Simulation summary

## MgCd2Sc3Ta3 (Fmm2)
PBEsol results
energy of mixing from MgScTa and CdScTa in the I4mm structure: -15.87 meV/atom